Compound	Symmetry	Case	Method	Remark	Softest optical mode frequency at q = 0 (negative if unstable) [cm-1]
HfAlSe	P4/nmm	-	MACE-MPA-0 (machine-learned potential)	-	72.35
ordered Sn<sub>0.3</sub>Si<sub>0.7</sub>	I-4m2	-	PBEsol	-	29.60
CsLi<sub>2</sub>Sb	Amm2	-	PBEsol	-	15.98
ordered Ta<sub>0.5</sub>Nb<sub>0.5</sub>PtS<sub>3</sub>Se	Cm	-3% (001) biaxial strain	rVV10	-	66.13
pyrochlore Lu<sub>2</sub>V<sub>2</sub>O<sub>7</sub>	Fd-3m	3 GPa	MACE-MPA-0 (machine-learned potential)	-	54.82
Mo<sub>3</sub>HfS<sub>7</sub>Te	P3m1	-	rVV10	-	15.49
ordered Cu<sub>2</sub>Si<sub>0.5</sub>Ge<sub>0.5</sub>Te<sub>3</sub>	Cm	-	PBEsol	-	40.13
TiTa2W3	P-3m1	-	EAM (force field)	-	112.5
Nb3TiCN3	P4mm	-	PBEsol	-	112.5
CoAu<sub>5</sub>	Cmmm	-	EAM (force field)	not the ground state; doubtful: it relaxed to a cell whose proportions differ from the given one's by over 8%	70.15
α-tungstia	P4/ncc	-	r2SCAN	doubtful	-132.0
CuGa3As2Se2	P-4m2	-	LDA	-	55.47
Al5N2P3	Imm2	-	r2SCAN	-	129.3
FeCo<sub>2</sub>Ga	Fm-3m	+2.4% (001) biaxial strain	HSE03	-	188.8
MnFeCoSn	Pmmm	-	r2SCAN	doubtful	126.4
ordered Ta<sub>0.5</sub>Nb<sub>0.5</sub>W	C2/m	-	SevenNet-l3i5 (machine-learned potential)	-	91.62